Calculated properties

Q: What does r2SCAN+rVV10 give for a neutral Ni-on-Cu antisite (next to 12 Cu) in NiCu3 (P4/mmm) (32-atom cell, Ni-rich)?
A: The defect formation energy is 0.21 eV.